{"compound": "In3Sn", "space_group": "Pm-3m, No. 221", "system": "neutral Sn on the In site (Sn_In), 32-atom simulation cell, In-rich chemical potentials", "method": "HSE06", "remark": "doubtful: it includes the strain energy of another functional's geometry", "defect formation enthalpy ΔHf [eV]": -0.16}
{"compound": "Ti3Nb3C2", "space_group": "Pmm2, No. 25", "method": "r2SCAN", "calculated band gap [eV]": 0.00}